Q: What does rev-vdW-DF2//r2SCAN+rVV10 give for the etch step (*O)3SiF + HF(g) + NH3(g) → (*O)2SiF2 + *OH + NH3(g) (HF breaking the Si-O back bond, with NH3 as the proton's relay) on a-SiO2 with F at an areal density of 4.1 × 10¹⁴ cm⁻² (at the Si that starts bonded to F at 1.56, O at 1.61, O at 1.62 and O at 1.64 Å, whose 1.64 Å bond breaks, 1.45 nm² cell) (remark: not checked against measurements; one patch of a glass that a learned potential made; one site of one small amorphous model; the surface is metastable, as it has a lower form)?
A: The co-adsorption energy of both molecules before reaction (negative if bound) is -1.27 eV, the reaction energy (from the separated reactants to the separated products) is -1.18 eV, the reaction energy (from the separated reactants to the separated products, at the best site found) is -1.28 eV, the reaction energy (from the separated reactants to the adsorbed products, before desorption) is -2.01 eV and the desorption energy of the gaseous product is 0.83 eV.

Task: estimate the ωB97M-V//r2SCAN+rVV10 result for the etch step (*N)2(*NH)SiF + HF(g) + H2O(g) → (*N)(*NH)SiF2 + *NH + H2O(g) (HF breaking the Si-N back bond (to *N), with H2O as the proton's relay) on NH2/NH-terminated β-Si3N4(0001) (6.0 and 6.0 nm⁻², respectively) (1.50 nm² cell) (remark: not checked against measurements).
Answer: co-adsorption energy of both molecules before reaction (negative if bound) -1.23 eV, reaction energy (from the separated reactants to the separated products) 0.11 eV, reaction energy (from the separated reactants to the separated products, at the best site found) -0.24 eV and reaction energy (from the separated reactants to the adsorbed products, before desorption) -0.34 eV